compound	space group	functional	remark	formation energy referenced to the P-3m1 phases of Ag2InGaS4 and Ag2AlGaS4 [meV per atom]
monoclinic Ag4AlGa2InS8	C2/m	hybrid DFT (HSE06)	doubtful: it includes the strain energy of another functional's geometry	5.150